Calculated properties

trigonal K2PdC2 [P-3m1], at a temperature of 300 K; DFT (r2SCAN); κ_L,c: 18 W/m-K
calcite CaCO3 [R-3c], at 300 K; DFT (r2SCAN); lattice thermal conductivity: 3.8 W/m-K; isotopically pure lattice thermal conductivity: 3.8 W/m-K; lattice contribution to the thermal conductivity with 100 nm grains: 3.3 W/m-K; phonon thermal diffusivity: 1.8 mm²/s; heat-capacity-weighted anharmonic phonon linewidth as a percentage of frequency: 3.0 [measured: thermal conductivity 4.64 W/(m K) (calcite)]
NASICON-type SrZr4(PO4)6, at a temperature of 300 K; DFT (r2SCAN); lattice thermal conductivity: 1.2 W/m-K; isotopically pure lattice thermal conductivity: 1.2 W/m-K; lattice contribution to the thermal conductivity with 100 nm grains: 1.2 W/m-K; phonon thermal diffusivity: 0.67 mm²/s; heat-capacity-weighted anharmonic phonon linewidth as a percentage of frequency: 3.5
P2O5 [Fdd2], at 300 K; DFT (r2SCAN); lattice thermal conductivity: 4.8 W/m-K; isotopically pure lattice thermal conductivity: 4.8 W/m-K; lattice contribution to the thermal conductivity with 100 nm grains: 3.9 W/m-K; phonon thermal diffusivity: 2.5 mm²/s; heat-capacity-weighted anharmonic phonon linewidth as a percentage of frequency: 1.3
monoclinic K2AuPO4 [P21/m], at a temperature of 300 K; DFT (r2SCAN); phononic part of the thermal conductivity for heat flow along the crystallographic a axis: 0.87 W/m-K; phonon thermal conductivity along b: 1.4 W/m-K; κ_L,c: 1.3 W/m-K
triclinic K2Pd(SO4)2 [P-1], at a temperature of 300 K; DFT (r2SCAN); phononic part of the thermal conductivity for heat flow along the crystallographic a axis: 2.2 W/m-K; κ_L,c: 0.87 W/m-K
monoclinic Cs2UO2Br4 [P21/c], at a temperature of 300 K; r2SCAN+rVV10; phononic part of the thermal conductivity for heat flow along the crystallographic a axis: 0.26 W/m-K
eldfellite (NaFe(SO4)2), at a temperature of 300 K; r2SCAN+U; lattice thermal conductivity: 2.1 W/m-K; isotopically pure lattice thermal conductivity: 2.1 W/m-K; lattice contribution to the thermal conductivity with 100 nm grains: 1.9 W/m-K; phonon thermal diffusivity: 0.94 mm²/s; heat-capacity-weighted anharmonic phonon linewidth as a percentage of frequency: 4.0
cubic Ca3Ge3Mo2O12 [Ia-3d], at a temperature of 300 K; r2SCAN+U; lattice thermal conductivity: 5.7 W/m-K; isotopically pure lattice thermal conductivity: 5.7 W/m-K; lattice contribution to the thermal conductivity with 100 nm grains: 4.0 W/m-K; phonon thermal diffusivity: 2.2 mm²/s; constant-volume heat capacity: 2.53 MJ/(m³ K); heat-capacity-weighted anharmonic phonon linewidth as a percentage of frequency: 1.3
monoclinic NaBS2O8 [P2/c], at a temperature of 300 K; DFT (r2SCAN); phononic part of the thermal conductivity for heat flow along the crystallographic a axis: 0.88 W/m-K; κ_L,c: 2.9 W/m-K
monoclinic NaCoPO4 [P21/c], at a temperature of 300 K; r2SCAN+U; phononic part of the thermal conductivity for heat flow along the crystallographic a axis: 2.2 W/m-K; phonon thermal conductivity along b: 2.3 W/m-K; κ_L,c: 2.7 W/m-K
trigonal BaB12H12 [P31c], at a temperature of 300 K; DFT (r2SCAN); phononic part of the thermal conductivity for heat flow along the crystallographic a axis: 1.4 W/m-K; phonon thermal conductivity along b: 1.4 W/m-K; κ_L,c: 1.7 W/m-K
BSeF [R3m], at 600 K; r2SCAN+rVV10; lattice thermal conductivity: 6.7 W/m-K; isotopically pure lattice thermal conductivity: 6.8 W/m-K; lattice contribution to the thermal conductivity with 100 nm grains: 4.9 W/m-K; phonon thermal diffusivity: 2.8 mm²/s; heat-capacity-weighted anharmonic phonon linewidth as a percentage of frequency: 3.3
triclinic Bi2Cu5B4O14 [P-1], at a temperature of 300 K; DFT (r2SCAN); lattice thermal conductivity: 2.3 W/m-K; isotopically pure lattice thermal conductivity: 2.4 W/m-K; lattice contribution to the thermal conductivity with 100 nm grains: 1.9 W/m-K; phonon thermal diffusivity: 0.99 mm²/s; heat-capacity-weighted anharmonic phonon linewidth as a percentage of frequency: 2.3
NaBaBO3 [C2/m], at 300 K; DFT (r2SCAN); phononic part of the thermal conductivity for heat flow along the crystallographic a axis: 2.2 W/m-K; κ_L,c: 1.8 W/m-K
tetragonal Ni(VO)2(PO4)2·4H2O [I4/m], at a temperature of 300 K; r2SCAN+U; phononic part of the thermal conductivity for heat flow along the crystallographic a axis: 6.4 W/m-K; phonon thermal conductivity along b: 6.4 W/m-K
Na4OsH6 [R-3c], at 300 K; DFT (r2SCAN); lattice thermal conductivity: 2.8 W/m-K; phonon thermal diffusivity: 1.4 mm²/s; heat-capacity-weighted anharmonic phonon linewidth as a percentage of frequency: 3.4
orthorhombic KH2PO4 [Fdd2], at a temperature of 300 K; DFT (r2SCAN); phonon thermal conductivity along b: 2.5 W/m-K [measured: KH2PO4 (tetragonal, I-42d): thermal conductivity 1.34 W/(m K) (in the basal plane, 315 K)]
monoclinic K2Ni(CO3)2·4H2O [P21/c], at a temperature of 300 K; r2SCAN+U+rVV10; phononic part of the thermal conductivity for heat flow along the crystallographic a axis: 1.3 W/m-K; phonon thermal conductivity along b: 1.6 W/m-K; κ_L,c: 1.5 W/m-K
monoclinic KEr(SO4)2 [P21/c], at a temperature of 300 K; DFT (r2SCAN); lattice thermal conductivity: 1.0 W/m-K; isotopically pure lattice thermal conductivity: 1.0 W/m-K; lattice contribution to the thermal conductivity with 100 nm grains: 0.94 W/m-K; phonon thermal diffusivity: 0.49 mm²/s; heat-capacity-weighted anharmonic phonon linewidth as a percentage of frequency: 3.6
cubic Co4B6O13 [I-43m], at a temperature of 600 K; r2SCAN+U; lattice thermal conductivity: 16 W/m-K; lattice contribution to the thermal conductivity with 100 nm grains: 8.4 W/m-K; phonon thermal diffusivity: 4.3 mm²/s; four-phonon scattering as a percentage of all scattering of heat-carrying phonons: 7; Wigner coherence term as a percentage of total κ_L: 6
Cs3B6H12S4Br [P63mc], at 300 K; DFT (r2SCAN); lattice thermal conductivity: 0.37 W/m-K; isotopically pure lattice thermal conductivity: 0.38 W/m-K; lattice contribution to the thermal conductivity with 100 nm grains: 0.34 W/m-K; phonon thermal diffusivity: 0.28 mm²/s; heat-capacity-weighted anharmonic phonon linewidth as a percentage of frequency: 2.2
cubic YCu7O12 [Im-3], at a temperature of 600 K; DFT (r2SCAN); lattice thermal conductivity: 6.1 W/m-K; isotopically pure lattice thermal conductivity: 6.1 W/m-K; lattice contribution to the thermal conductivity with 100 nm grains: 4.2 W/m-K; phonon thermal diffusivity: 1.5 mm²/s; heat-capacity-weighted anharmonic phonon linewidth as a percentage of frequency: 3.8
monoclinic C4H4Li2O6 [Cc], at a temperature of 300 K; r2SCAN+rVV10; lattice thermal conductivity: 2.7 W/m-K; isotopically pure lattice thermal conductivity: 2.7 W/m-K; lattice contribution to the thermal conductivity with 100 nm grains: 2.2 W/m-K; phonon thermal diffusivity: 1.3 mm²/s; heat-capacity-weighted anharmonic phonon linewidth as a percentage of frequency: 2.3